DFT-r2SCAN run on Ga5Ge2Rh3 (space group I-43m) finished: density ρ = 8.15 g cm⁻³, ΔE vs. competing phases = 48 meV/atom, cohesive energy = 4.29 eV/atom, DOS at EF = 0.39 per eV per atom
DFT-PBE run on IrTh (space group Pm-3m) finished: density ρ = 15.40 g cm⁻³, ΔE vs. competing phases = 293 meV/atom, cohesive energy = 7.52 eV/atom, DOS at EF = 0.80 per eV per atom
DFT-r2SCAN run on Cu9K2S6 (space group P1) finished: density ρ = 4.81 g cm⁻³, cohesive energy = 3.66 eV/atom, DOS at EF = 0.265 per eV per atom
DFT-r2SCAN run on In2N4Sc2Zr3 (space group R-3m) finished: density ρ = 6.59 g cm⁻³, ΔE vs. competing phases = 85 meV/atom, cohesive energy = 6.02 eV/atom, DOS at EF = 0.39 per eV per atom
DFT-r2SCAN run on Dy2Ni2Sn (space group Immm) finished: density ρ = 9.50 g cm⁻³, ΔE vs. competing phases = 14 meV/atom, DOS at EF = 0.60 per eV per atom
DFT-PBE run on inverse perovskite InLa3N finished: density ρ = 6.67 g cm⁻³, cohesive energy = 4.93 eV/atom, DOS at EF = 0.52 per eV per atom [observed: density 6.821 g/cm³ (cubic, calculated from X-ray lattice parameter)]
DFT-r2SCAN run on AuLa2 (space group Pnma) finished: density ρ = 8.59 g cm⁻³, ΔE vs. competing phases = -13 meV/atom, cohesive energy = 4.39 eV/atom, DOS at EF = 0.89 per eV per atom
DFT-r2SCAN run on AlK5S4 (space group I-4) finished: density ρ = 1.85 g cm⁻³, cohesive energy = 3.34 eV/atom
rev-vdW-DF2 run on CaCl6Ti (space group P312) finished: density ρ = 2.32 g cm⁻³, ΔE vs. competing phases = 27 meV/atom
r²SCAN+rVV10 run on O5Si2Tl2 (space group P321) finished: density ρ = 5.71 g cm⁻³, ΔE vs. competing phases = 84 meV/atom, cohesive energy = 5.42 eV/atom
r²SCAN+D4 run on LiBiO2 (space group Ibam) finished: density ρ = 7.30 g cm⁻³, ΔE vs. competing phases = -16 meV/atom
DFT-r2SCAN run on Ni4Sb (space group C2/m) finished: density ρ = 9.76 g cm⁻³, cohesive energy = 4.29 eV/atom, DOS at EF = 0.829 per eV per atom
r²SCAN+rVV10 run on HgBe2F6 (space group C2/c) finished: density ρ = 4.99 g cm⁻³, ΔE vs. competing phases = 43 meV/atom, cohesive energy = 4.37 eV/atom
DFT-r2SCAN run on AcCaGePt (space group Amm2) finished: density ρ = 8.25 g cm⁻³, cohesive energy = 4.74 eV/atom, DOS at EF = 0.478 per eV per atom
r²SCAN+rVV10 run on LaO6TaZr (space group P312) finished: density ρ = 6.55 g cm⁻³, ΔE vs. competing phases = 72 meV/atom, cohesive energy = 7.54 eV/atom
DFT-r2SCAN run on Cu2ErGe2 (space group I4/mmm) finished: density ρ = 8.91 g cm⁻³, ΔE vs. competing phases = -23 meV/atom, DOS at EF = 0.20 per eV per atom
BEEF-vdW run on Ba5Nb2O10 (space group C2) finished: density ρ = 5.80 g cm⁻³
DFT-PBE run on CNTh2 (space group R-3m) finished: density ρ = 11.06 g cm⁻³, ΔE vs. competing phases = -11 meV/atom, cohesive energy = 7.36 eV/atom, DOS at EF = 0.34 per eV per atom
DFT-r2SCAN run on CaPd3 (space group Pm-3m) finished: density ρ = 8.73 g cm⁻³, ΔE vs. competing phases = 47 meV/atom, cohesive energy = 4.12 eV/atom, DOS at EF = 0.72 per eV per atom
DFT-PBE run on CdPtSr (space group Pnma) finished: density ρ = 8.79 g cm⁻³, ΔE vs. competing phases = -25 meV/atom, cohesive energy = 3.31 eV/atom, DOS at EF = 0.35 per eV per atom
r²SCAN+rVV10 run on As2Bi5O16V (space group P2) finished: density ρ = 7.99 g cm⁻³, ΔE vs. competing phases = 32 meV/atom, cohesive energy = 4.45 eV/atom
DFT-r2SCAN run on Ba2NaO5V (space group Pnma) finished: density ρ = 4.59 g cm⁻³, ΔE vs. competing phases = 44 meV/atom, cohesive energy = 5.45 eV/atom
vdW-DF-cx run on SeTeW (space group P-3m1) finished: density ρ = 9.64 g cm⁻³, ΔE vs. competing phases = 41 meV/atom
DFT-r2SCAN run on B4HW2 (space group P3m1), spin-restricted finished: density ρ = 11.50 g cm⁻³, cohesive energy = 6.37 eV/atom, DOS at EF = 0.203 per eV per atom